Calculated properties

An O atom (neighbours Ga at 1.91 Å (which has 5 O), Zn at 2.01 Å (5 O), In at 2.08 Å (4 O); 2.61 Å from the defect) at an O vacancy (charge 0; the missing O was bonded to 2 In, 1 Ga and 1 Zn; nearest metals In at 1.8 Å, Zn at 1.9 Å, Ga at 2.2 Å, In at 2.7 Å and Zn at 3.2 Å) in a-InGaZnO4 (1 eV broadening applied, energy calibrant: measured ZnO peak) was studied in r2SCAN with half a core hole (remark: such values missed their lab check; a learned potential made the glass), where its O K-edge onset energy (σ = 0.25 Mb) equals 531.06 eV, its O K-edge XAS centroid (528–548 eV) equals 538.61 eV, its O K-edge XAS peak position (1st of 3 peaks) equals 534.2 eV, its O K-edge XAS peak position (peak 2 of 3) equals 540.3 eV and its photon energy at the 3rd of 3 O K-edge absorption maxima equals 545.1 eV.

The O atom (of those within 4 Å) whose 1s level changes most at an O vacancy (charge +2) in amorphous indium zinc oxide with an atomic In:Zn ratio of 1:1 was studied in r2SCAN with half a core hole (remark: such values missed their lab check; a learned potential made the glass; some sites aren't minima in HSE06; some sites include a lasting rearrangement of the glass), where its O K-edge XAS onset energy averaged over 16 sites (at a cross section of 0.25 Mb, broadened by 1 eV, aligned to the experimental ZnO peak) equals 531.22 eV, its minimum O K-edge absorption onset over 16 sites (cross-section threshold 0.25 Mb, 1 eV broadening, calibrated to the measured ZnO peak) equals 530.48 eV, its oxygen K-edge X-ray absorption threshold, highest of 16 sites, taken where the cross section reaches 0.25 Mb with 1 eV broadening and calibration against the measured peak of ZnO equals 531.89 eV, its standard deviation (1σ) of the O K-edge absorption onset over 16 sites equals 0.38 eV, its mean O K-edge onset energy of the 6 sites coordinated by 2 In and 2 Zn (at a cross section of 0.25 Mb, 1 eV broadening, aligned to the experimental ZnO peak) equals 531.35 eV and its mean O K-edge onset energy of the 4 sites coordinated by 3 In and 1 Zn (at a cross section of 0.25 Mb, 1 eV broadening, aligned to the experimental ZnO peak) equals 531.30 eV.

Within r2SCAN with half a core hole, an O atom (neighbours Ga at 1.81 Å (which has 4 O), Zn at 1.93 Å (4 O), In at 2.09 Å (5 O)) in amorphous indium gallium zinc oxide with an atomic ratio of In:Ga:Zn = 1:3:2 (pristine structure from quench run 4, 1 eV line broadening, absolute energy scale set by the measured peak of ZnO) (remark: such values missed their lab check; a learned potential made the glass) is found to have an O K-edge onset energy (σ = 0.25 Mb) of 532.06 eV, an O K-edge XAS centroid (528–548 eV) of 539.17 eV, an O K-edge XAS peak position (1st of 3 peaks) of 537.0 eV, an O K-edge XAS peak position (peak 2 of 3) of 541.7 eV and a photon energy at the 3rd of 3 O K-edge absorption maxima of 546.7 eV.

An O atom (neighbours Zn at 1.86 Å (which has 4 O), Zn at 1.90 Å (4 O), Zn at 1.92 Å (4 O)) in amorphous indium gallium zinc oxide with an atomic ratio of In:Ga:Zn = 1:3:6 (pristine structure from quench run 1, 1 eV line broadening, absolute energy scale set by the measured peak of ZnO) was studied in r2SCAN with half a core hole (remark: such values missed their lab check; a learned potential made the glass), where its O K-edge onset energy (σ = 0.25 Mb) equals 531.53 eV, its O K-edge XAS centroid (528–548 eV) equals 538.68 eV, its O K-edge XAS peak position (1st of 2 peaks) equals 536.8 eV and its O K-edge XAS peak position (peak 2 of 2) equals 542.5 eV.

An O atom (neighbours Ga at 1.87 Å (which has 5 O), Ga at 1.89 Å (5 O), In at 2.07 Å (5 O); 3.64 Å from the defect) at an O vacancy (charge +2; the missing O was bonded to 3 In; nearest metals In at 1.9 Å, In at 2.3 Å, In at 2.4 Å, In at 3.1 Å and Ga at 3.2 Å) in amorphous indium gallium oxide with an atomic In:Ga ratio of 1:1 (1 eV broadening applied, energy calibrant: measured ZnO peak) was studied in r2SCAN with a full core hole (remark: such values missed their lab check; a learned potential made the glass), where its O K-edge onset energy (σ = 0.25 Mb) equals 532.04 eV, its O K-edge XAS centroid (528–548 eV) equals 539.00 eV, its O K-edge XAS peak position (1st of 2 peaks) equals 534.2 eV and its O K-edge XAS peak position (peak 2 of 2) equals 540.9 eV.

An O atom (neighbours Ga at 1.88 Å (which has 4 O), Ga at 1.88 Å (4 O), Ga at 1.96 Å (5 O)) in a-Ga2O3 (pristine structure from quench run 2, 1 eV line broadening, absolute energy scale set by the measured peak of ZnO) was studied in r2SCAN with half a core hole (remark: such values missed their lab check; a learned potential made the glass), where its O K-edge onset energy (σ = 0.25 Mb) equals 533.22 eV, its O K-edge XAS centroid (528–548 eV) equals 539.29 eV, its O K-edge XAS peak position (1st of 3 peaks) equals 534.9 eV, its O K-edge XAS peak position (peak 2 of 3) equals 539.3 eV and its photon energy at the 3rd of 3 O K-edge absorption maxima equals 546.3 eV.

An O atom (neighbours Ga at 1.90 Å (which has 6 O), Zn at 2.02 Å (4 O), In at 2.12 Å (5 O), In at 2.29 Å (6 O)) in amorphous indium gallium zinc oxide with an atomic ratio of In:Ga:Zn = 2:1:1 (pristine structure from quench run 3, 1 eV line broadening, absolute energy scale set by the measured peak of ZnO) was studied in LAK with a full core hole on r2SCAN geometries (remark: such values missed their lab check; a learned potential made the glass), where its O K-edge onset energy (σ = 0.25 Mb) equals 531.81 eV, its O K-edge XAS centroid (528–548 eV) equals 538.73 eV, its O K-edge XAS peak position (1st of 2 peaks) equals 535.1 eV and its O K-edge XAS peak position (peak 2 of 2) equals 539.5 eV.

An O atom (neighbours Zn at 1.98 Å (which has 3 O), In at 2.08 Å (6 O), In at 2.16 Å (6 O); 3.37 Å from the defect) at an O vacancy (charge 0; the missing O was bonded to 1 In and 2 Zn; nearest metals In at 1.8 Å, Zn at 1.8 Å, Zn at 2.2 Å, Zn at 2.8 Å and In at 3.4 Å) in amorphous indium gallium zinc oxide with an atomic ratio of In:Ga:Zn = 1:1:2 (1 eV broadening applied, energy calibrant: measured ZnO peak) was studied in r2SCAN with a full core hole (remark: such values missed their lab check; a learned potential made the glass), where its O K-edge onset energy (σ = 0.25 Mb) equals 530.80 eV, its O K-edge XAS centroid (528–548 eV) equals 538.20 eV, its O K-edge XAS peak position (1st of 3 peaks) equals 532.9 eV, its O K-edge XAS peak position (peak 2 of 3) equals 537.0 eV and its photon energy at the 3rd of 3 O K-edge absorption maxima equals 539.7 eV.

An O atom (neighbours In at 2.07 Å (which has 5 O), In at 2.18 Å (6 O), In at 2.25 Å (6 O)) in amorphous indium gallium zinc oxide with an atomic ratio of In:Ga:Zn = 3:1:1 (pristine structure from quench run 4, 1 eV line broadening, absolute energy scale set by the measured peak of ZnO) was studied in r2SCAN with half a core hole (remark: such values missed their lab check; a learned potential made the glass), where its O K-edge onset energy (σ = 0.25 Mb) equals 530.55 eV, its O K-edge XAS centroid (528–548 eV) equals 537.95 eV, its O K-edge XAS peak position (1st of 2 peaks) equals 533.3 eV and its O K-edge XAS peak position (peak 2 of 2) equals 537.3 eV.

Within LAK with a full core hole on r2SCAN geometries, an O atom (of a hydroxyl; neighbours In at 2.18 Å (which has 6 O), In at 2.21 Å (5 O), In at 2.24 Å (6 O); H at 0.988 Å; 0.99 Å from the defect) at interstitial H (charge +1; as a hydroxyl; nearest metals In at 2.5 Å, In at 2.6 Å, In at 2.8 Å, In at 2.9 Å and In at 2.9 Å) in amorphous indium gallium oxide with an atomic In:Ga ratio of 3:1 (1 eV broadening applied, energy calibrant: measured ZnO peak) (remark: such values missed their lab check; a learned potential made the glass) is found to have an O K-edge onset energy (σ = 0.25 Mb) of 533.61 eV, an O K-edge XAS centroid (528–548 eV) of 539.42 eV, an O K-edge XAS peak position (1st of 2 peaks) of 535.7 eV and an O K-edge XAS peak position (peak 2 of 2) of 539.6 eV.

An O atom (neighbours Ga at 1.91 Å (which has 5 O), Zn at 1.99 Å (4 O), In at 2.17 Å (5 O), In at 2.30 Å (6 O)) in amorphous In-Ga-Zn oxide (In:Ga:Zn = 2:1:2) (defect-free, quenched sample 3, 1 eV broadening, energy scale calibrated to ZnO's measured peak) was studied in LAK with a full core hole on r2SCAN geometries (remark: such values missed their lab check; a learned potential made the glass), where its O K-edge onset energy (σ = 0.25 Mb) equals 532.47 eV, its O K-edge XAS centroid (528–548 eV) equals 538.32 eV, its O K-edge XAS peak position (1st of 2 peaks) equals 535.2 eV and its O K-edge XAS peak position (peak 2 of 2) equals 538.2 eV.

An O atom (neighbours Zn at 1.94 Å (which has 5 O), In at 2.12 Å (5 O), In at 2.31 Å (6 O), In at 2.33 Å (6 O)) in amorphous In-Ga-Zn oxide (In:Ga:Zn = 3:1:2) (defect-free, quenched sample 1, 1 eV broadening, energy scale calibrated to ZnO's measured peak) was studied in LAK with a full core hole on r2SCAN geometries (remark: such values missed their lab check; a learned potential made the glass), where its O K-edge onset energy (σ = 0.25 Mb) equals 531.73 eV, its O K-edge XAS centroid (528–548 eV) equals 538.22 eV, its O K-edge XAS peak position (1st of 2 peaks) equals 533.2 eV and its O K-edge XAS peak position (peak 2 of 2) equals 536.3 eV.

Within LAK with a full core hole on r2SCAN geometries, an O atom (neighbours Zn at 1.93 Å (which has 4 O), Zn at 1.96 Å (4 O), In at 2.09 Å (6 O)) in amorphous indium gallium zinc oxide with an atomic ratio of In:Ga:Zn = 5:1:6 (pristine structure from quench run 3, 1 eV line broadening, absolute energy scale set by the measured peak of ZnO) (remark: such values missed their lab check; a learned potential made the glass) is found to have an O K-edge onset energy (σ = 0.25 Mb) of 531.35 eV, an O K-edge XAS centroid (528–548 eV) of 538.48 eV, an O K-edge XAS peak position (1st of 4 peaks) of 533.5 eV, an O K-edge XAS peak position (peak 2 of 4) of 537.2 eV, a photon energy at the 3rd of 4 O K-edge absorption maxima of 540.8 eV and an O K-edge XAS peak position (4th of 4 peaks) of 546.5 eV.

An O atom (neighbours In at 2.08 Å (which has 6 O), In at 2.18 Å (6 O), In at 2.26 Å (6 O), In at 2.63 Å (5 O); 2.6 Å from the defect) at an O vacancy (charge 0; the missing O was bonded to 2 In and 1 Zn; nearest metals In at 1.7 Å, In at 1.9 Å, Zn at 2.1 Å, In at 3.4 Å and In at 3.5 Å) in amorphous indium gallium zinc oxide with an atomic ratio of In:Ga:Zn = 10:1:1 (1 eV broadening applied, energy calibrant: measured ZnO peak) was studied in LAK with a full core hole on r2SCAN geometries (remark: such values missed their lab check; a learned potential made the glass; it may ionize in a larger cell), where its O K-edge onset energy (σ = 0.25 Mb) equals 531.26 eV, its O K-edge XAS centroid (528–548 eV) equals 538.19 eV, its O K-edge XAS peak position (1st of 4 peaks) equals 533.4 eV, its O K-edge XAS peak position (peak 2 of 4) equals 536.4 eV, its photon energy at the 3rd of 4 O K-edge absorption maxima equals 538.8 eV and its O K-edge XAS peak position (4th of 4 peaks) equals 547.2 eV.

Within r2SCAN with half a core hole, an O atom (neighbours Ga at 1.84 Å (which has 4 O), In at 2.09 Å (5 O), In at 2.14 Å (6 O)) in amorphous indium gallium zinc oxide with an atomic ratio of In:Ga:Zn = 5:1:3 (pristine structure from quench run 2, 1 eV line broadening, absolute energy scale set by the measured peak of ZnO) (remark: such values missed their lab check; a learned potential made the glass) is found to have an O K-edge onset energy (σ = 0.25 Mb) of 532.20 eV, an O K-edge XAS centroid (528–548 eV) of 538.40 eV, an O K-edge XAS peak position (1st of 3 peaks) of 534.3 eV, an O K-edge XAS peak position (peak 2 of 3) of 536.8 eV and a photon energy at the 3rd of 3 O K-edge absorption maxima of 539.6 eV.

A random O atom in amorphous In-Ga-Zn oxide (In:Ga:Zn = 4:2:3) (defect-free) was studied in r2SCAN with half a core hole (remark: such values missed their lab check; a learned potential made the glass), where its mean O K-edge onset energy of the 3 sites coordinated by 3 In and 1 Zn (at a cross section of 0.25 Mb, 1 eV broadening, aligned to the experimental ZnO peak) equals 531.35 eV, its mean O K-edge onset energy of the 4 sites coordinated by 1 In and 2 Ga (at a cross section of 0.25 Mb, 1 eV broadening, aligned to the experimental ZnO peak) equals 532.38 eV, its arithmetic mean of the oxygen K-edge onsets of the 6 sites with bonds to 1 indium, 1 gallium and 1 zinc atoms (defined at 0.25 Mb, 1 eV spectral broadening, energy axis calibrated with the measured ZnO peak) equals 531.73 eV, its O K-edge NEXAFS centroid position (528 to 548 eV, broadened by 1 eV, energy axis calibrated on the experimental ZnO peak, mean of 32 absorbing sites) equals 538.77 eV, its lowest O K-edge XAS centroid among 32 sites (528–548 eV window, 1 eV broadening, aligned to the experimental peak of ZnO) equals 538.33 eV and its O K-edge absorption centroid (528–548 eV, 1 eV broadening, calibrated to the measured ZnO peak, maximum over 32 sites) equals 539.45 eV.

Within r2SCAN with a full core hole, an O atom (neighbours In at 2.13 Å (which has 5 O), In at 2.24 Å (5 O), In at 2.29 Å (5 O), In at 2.52 Å (6 O); 2.71 Å from the defect) at an O vacancy (charge +2; the missing O was bonded to 3 In; nearest metals In at 2.2 Å, In at 2.4 Å, In at 2.6 Å, In at 3.2 Å and In at 3.6 Å) in a-In2O3 (1 eV broadening applied, energy calibrant: measured ZnO peak) (remark: such values missed their lab check; a learned potential made the glass) is found to have an O K-edge onset energy (σ = 0.25 Mb) of 531.01 eV, an O K-edge XAS centroid (528–548 eV) of 537.86 eV, an O K-edge XAS peak position (1st of 4 peaks) of 532.5 eV, an O K-edge XAS peak position (peak 2 of 4) of 535.8 eV, a photon energy at the 3rd of 4 O K-edge absorption maxima of 538.1 eV and an O K-edge XAS peak position (4th of 4 peaks) of 544.6 eV.